Computed values

HSE gives tetragonal BiSbOS2 (space group P4/nmm) a calculated smallest valence-to-conduction band separation at the same k-point of 0.48 eV, a calculated energy gap including spin-orbit interaction of 0.35 eV and a calculated direct band gap with SOC of 0.35 eV.
HSE predicts that orthorhombic Tb2ZrSe5 (space group Pnma) (remark: 4f levels left out) has a calculated smallest valence-to-conduction band separation at the same k-point of 1.54 eV.
HSE gives tetragonal Ag2SnCl4 (space group I4_1/amd) a calculated smallest valence-to-conduction band separation at the same k-point of 3.41 eV, a calculated energy gap including spin-orbit interaction of 2.84 eV and a calculated direct band gap with SOC of 3.36 eV.
HSE gives trigonal Eu2Zn2O2SeS (space group P3m1) a calculated smallest valence-to-conduction band separation at the same k-point of 1.14 eV.
HSE gives hexagonal Mg8ZnN6 (space group P6_3/mcm) a calculated smallest valence-to-conduction band separation at the same k-point of 2.18 eV and a calculated energy gap including spin-orbit interaction of 2.17 eV.
HSE gives monoclinic C5H7N5O2S (space group P2_1/c) a calculated smallest valence-to-conduction band separation at the same k-point of 4.15 eV and a calculated energy gap including spin-orbit interaction of 4.13 eV.
r2SCAN+rVV10 gives monoclinic Cs2TlBiBr6 (space group P2_1/c) a calculated smallest valence-to-conduction band separation at the same k-point of 2.27 eV and a calculated energy gap including spin-orbit interaction of 1.19 eV.
HSE gives AgCmSe2 (space group P-421m) a calculated smallest valence-to-conduction band separation at the same k-point of 1.85 eV and a calculated energy gap including spin-orbit interaction of 1.85 eV.
HSE predicts that rhombohedral Tl3TeO3F3 (space group R3m) has a calculated smallest valence-to-conduction band separation at the same k-point of 4.09 eV, a calculated energy gap including spin-orbit interaction of 3.91 eV and a calculated direct band gap with SOC of 4.02 eV.
HSE gives tetragonal NiFeTe2 (space group P-4m2) a calculated smallest valence-to-conduction band separation at the same k-point of 1.17 eV.
HSE predicts that orthorhombic KPO3 (space group Pnma) has a calculated smallest valence-to-conduction band separation at the same k-point of 6.80 eV and a calculated energy gap including spin-orbit interaction of 6.80 eV.
HSE predicts that Sr3La2UAs6 (space group C2/m) has a calculated smallest valence-to-conduction band separation at the same k-point of 1.19 eV, a calculated energy gap including spin-orbit interaction of 0.99 eV and a calculated direct band gap with SOC of 1.04 eV.